Ba2HgO2At2 (space group C2/m) by r2SCAN+rVV10 => m$_{e}$* at 8° from a 0.36 m_0, m$_{e}$* at 8° from the ab-plane normal 0.38 m_0, electron effective mass along b 0.44 m_0